RPBE//rev-vdW-DF2 gives CH2CH* dissociation to CH2C* + H* on the HfN(100) surface exposing both Hf and N an activation barrier from the adsorbed reactant of 1.44 eV. r2SCAN+rVV10//rev-vdW-DF2 gives the reaction Ru(Me-amd)2(CO)2* → Ru(Me-amd)(CO)2* + Me-amd* on Ru(10-15) precovered with 1.8 Me-amd per nm² (1.69 nm² cell, Me-amd: N,N'-dimethylacetamidinate) (remark: the same calculation in rev-vdW-DF2 missed its lab check on clean surfaces' barriers; the barrier may be far too high, as the path may not begin at the reactant's lowest pose) an activation barrier from the adsorbed reactant of 0.51 eV and an energy of the transition state relative to the gas-phase reactant of -4.30 eV. RPBE//rev-vdW-DF2 predicts that HCHO* dissociation to HCO* and H* on the Mo(110) surface at a Cp precoverage of 2.3 nm⁻² (1.75 nm² cell) has an activation barrier from the adsorbed reactant of 0.41 eV and a reverse activation barrier from the separately adsorbed products of 0.72 eV. r2SCAN+rVV10//rev-vdW-DF2 predicts that CH3OH* → CH3O* + H*, Al/Cu-terminated θ-CuAl2(101) (remark: the same calculation in rev-vdW-DF2 missed its lab check) has an activation barrier from the adsorbed reactant of 0.48 eV and an energy of the transition state relative to the gas-phase reactant of -0.35 eV. optB88-vdW//rev-vdW-DF2 gives the reaction IrCl(CO)* → IrCl* + CO* on Si-terminated IrSi(011) (axes b < a < c) precovered with 2.5 Cl per nm² (1.57 nm² cell) (remark: the same calculation in rev-vdW-DF2 missed its lab check on clean surfaces' barriers; an adsorbed state may be short-lived) an activation barrier from the adsorbed reactant of 1.13 eV. optB88-vdW//rev-vdW-DF2 gives the reaction SiH3SiH2* → SiH3* + SiH2* on Si-terminated Mo3Si(110) precovered with 14.8 Si per nm² (1.35 nm² cell) (remark: the same calculation in rev-vdW-DF2 missed its lab check on clean surfaces' barriers; the layer has a lower arrangement that the search missed) an activation barrier from the adsorbed reactant of 1.11 eV and an energy of the transition state less that on the clean surface, both relative to the gas of 1.67 eV. RPBE//rev-vdW-DF2 gives the reaction Ni(CH2CHCH2)2* → Ni(CH2CHCH2)(CH2CHCH)* + H* on Al/Ni-terminated NiAl(110) precovered with 2.1 CH2CHCH2 per nm² (0.94 nm² cell) (remark: the reactant is unbound in this method, so this means little) an activation barrier from the adsorbed reactant of 0.41 eV. RPBE//rev-vdW-DF2 gives the reaction Sc(acac)3* → Sc(acac)2* + acac* on Al/Sc-terminated Al3Sc(111) precovered with 10.3 Sc per nm² (2.03 nm² cell, acac: acetylacetonate) (remark: the surface itself rearranges; it may split as it lands; the saddle has no imaginary mode on a rigid slab) an activation barrier from the adsorbed reactant of 0.64 eV. optB88-vdW//rev-vdW-DF2 gives the reaction Ir(MeCp)(cod)* → Ir(cyclo[CCH2CH2CHCHCH2CH2CH])(MeCp)* + H* on Ir(211) precovered with 7.7 O per nm² (1.82 nm² cell, cod: 1,5-cyclooctadiene) (remark: the same calculation in rev-vdW-DF2 missed its lab check on clean surfaces' barriers; an adsorbed state may be short-lived) an activation barrier from the adsorbed reactant of 2.45 eV. optB88-vdW//rev-vdW-DF2 predicts that the reaction RhCl(CO)2* → Rh(CO)2* + Cl* on Rh(211) precovered with 11.2 H per nm² (1.07 nm² cell) (remark: the same calculation in rev-vdW-DF2 missed its lab check on clean surfaces' barriers; the barrier may be too high, as the path starts above the reactants' lowest state) has an activation barrier from the adsorbed reactant of 0.50 eV. r2SCAN+rVV10//rev-vdW-DF2 gives dissociation of adsorbed AlH2I into AlHI* and H* on Al-terminated ZrAl3(110) (D0₂₃ structure) (remark: the same calculation in rev-vdW-DF2 missed its lab check) an activation barrier from the adsorbed reactant of 0.42 eV and an energy of the transition state relative to the gas-phase reactant of -2.13 eV. optB88-vdW//rev-vdW-DF2 gives the surface reaction SiHCl3(a) → SiHCl2(a) + Cl(a) on the Si termination of tetragonal WSi2(112) in the presence of 8.0 preadsorbed Cl atoms per nm² (1.24 nm² cell) (remark: the same calculation in rev-vdW-DF2 missed its lab check on clean surfaces' barriers; the surface itself rearranges; the layer rearranges into a lower form than its reference; the layer has a lower arrangement that the search missed; counts from the reactant's rearranged layer; the top may be too high, as its layer is in a higher form than the reactant's; may include a further rebuilding of the surface) an activation barrier from the adsorbed reactant of 3.79 eV.